First-principles data

B at the symmetric tilt GB in hcp Ru with boundary plane (20-21) and tilt axis [1-210], interstitial solute, 1.39×10¹⁴ atoms/cm²
functional: r²SCAN
shortest B-Ru distance: 2.07 Å
Bader charge of the B solute: -0.11 e
expansion normal to the boundary, relative to the clean one: 0.07 Å

zinc blende GeSi (F-43m, no. 216), Ni atom occupying a Si lattice site, an ordered alloy, charge -1, spin 1/2, about Cs symmetry, nucleus: Ni with 4 Ge at 2.29 to 2.35 Å, part of the defect and with the most spin
functional: PBEsol on HSE06 geometries
remark: transition-metal guests' couplings missed their lab check; not the lowest state that a search found; not HSE06's ground state; the orbital term is left out, and may be large
axial ⁶¹Ni hyperfine coupling b (A∥ = a + 2b): 24.2 MHz

short-circuited Ru(0001)/ZrO2(111)/Ru(0001) capacitor with a polar Pca2_1 film, 6 cation planes thick, hcp Ru strained to fit the film, abrupt single-domain model, polarization counted from cubic fluorite, with 1/2 O added for each outermost cation at its top interface, polarized away from the top interface
functional: LDA on r²SCAN+rVV10 geometries
remark: not checked against measurements; includes any change in the interface's reconstruction
energy change from the stoichiometric interface (relative to O2 at 0 K, uncorrected): -2.71 eV per O added

ditantalum silicide (I4/mcm, no. 140), freestanding (101) thin film (t = 0.78 nm), [010] transport at 300 K, 12 atomic layers, two Ta-terminated surfaces with an as-cut outer Ta–Si interlayer distance of 0.34 Å
functional: PBEsol + non-self-consistent spin-orbit coupling on rescaled r²SCAN geometries
remark: not checked against measurements
ballistic conductance per width (Fermi level shifted by -0.2 eV): 3.45 G₀/nm
ballistic conductance per width (Fermi level shifted by -0.1 eV): 3.12 G₀/nm
ballistic conductance per width (Fermi level shifted by +0.1 eV): 3.29 G₀/nm
ballistic conductance per width (Fermi level shifted by +0.2 eV): 3.37 G₀/nm

additional manganese atom in the amorphous InGaZnO4 matrix, +3 charge state, average over supercells
functional: r²SCAN+rVV10 on r²SCAN geometries
remark: not checked against measurements; a learned potential made the glass; a lower path may be missing
barrier to migrate 10 Å from its lowest site: 3.10 eV

wurtzite AlN (P63mc), P on N's site, net spin 1 μB at charge +3 and 0 μB at charge +2
functional: HISS
remark: the same atoms are lower as another defect; such barriers missed their lab check, and real ones can be far lower
classical capture barrier from the configuration-coordinate curves (hole capture at charge +2): 0.02 eV
Marcus capture barrier (hole capture at charge +2): 0.02 eV

cyclo[CH(O)CHCHCHCH]* → cyclo[CCHCH(O)CHCH]* + H* on Rh(100)
functional: harmonic transition-state theory on rev-vdW-DF2
remark: this method missed its lab check on barriers
log10 of the forward rate constant in s⁻¹ (200 °C): 5.3
log10 of the forward rate constant in s⁻¹ (300 °C): 6.7
log10 of the forward rate constant in s⁻¹ (400 °C): 7.7
log10 of the backward rate constant in s⁻¹ (300 °C, per site at unit coverages): 9.1

monoclinic hafnium(IV) oxide (P21/c, no. 14), S atom occupying an O lattice site paired with a F atom occupying an O lattice site, minimum-energy configuration at every charge state
functional: DD-r²SCAN
remark: not checked against measurements
relaxation volume (charge -1, Fermi level at the valence band top): 15.4 Å³
relaxation volume (charge -1, Fermi level at the conduction band bottom): 14.1 Å³
slope of the formation energy with tensile biaxial strain in the (001) plane (charge -1, Fermi level at the valence band top): -150 meV/%
slope of the formation energy with tensile strain under uniaxial stress along [100] (charge -1, Fermi level at the valence band top): -165 meV/%